Computed values

r2SCAN gives Gd2CH2 (P-3m1) a magnetic moment per atom of 2.80 Bohr magnetons per atom.
r2SCAN predicts that Ag(BF<sub>4</sub>)F (P4/n) has a volumetric mass density of 4.01 g/cm³, an E<sub>compound</sub> − E<sub>competing</sub> phases of -43 meV per atom and an energy of cohesion of 4.25 eV atom⁻¹.